First-principles data

Cc Cu2GeSe3(010) on P-4m2 InGaP2(100) [zincblende (110)] / r2SCAN+rVV10 / W_sep: 1.52 J/m² / shortest nearest-neighbor distance across the interface: 2.22 Å / interfacial dipole: 0.225 eV